Simulation summary

SnGeSi2O8 [P-1] | WC (remark: doubtful: it includes the strain energy of another functional's geometry) | energy of mixing from GeSiO4 and SnSiO4 in the P21/c structure 18.40 meV/atom